DFT results

short-circuited metal-ferroelectric-metal capacitor of P4mm PbTiO3(001) with SrO-terminated SrRuO3(001) as the metal, 17 cation planes thick, ending in TiO2, cubic perovskite SrRuO3 strained to fit the film, abrupt single-domain model, with Sn in place of all the outermost cations at its top interface, polarized toward the top interface by r²SCAN+rVV10 (remark: not checked against measurements; sensitive to spin; a band edge is near the Fermi level in r2SCAN+rVV10, so carriers may spill into the film) => electric displacement field at the center of the film 34.6 μC/cm2